The Ti–N complex (Ti_Hf–N_O) in baddeleyite-type HfO2 (charge +2, spin 1/2, on the O site with 3 Hf at a mean 2.08 Å, about C1 symmetry, nucleus: Hf with 7 O at 2.02 to 2.25 Å, 3.04 Å from the atom with the most spin) was studied in PBEsol on HSE06 geometries (remark: hardly checked against measurements for such a metal; the isotropic part lacks core polarization), where its isotropic ¹⁷⁷Hf hyperfine coupling a equals 32.9 MHz and its axial ¹⁷⁷Hf hyperfine coupling b (A∥ = a + 2b) equals 3.30 MHz.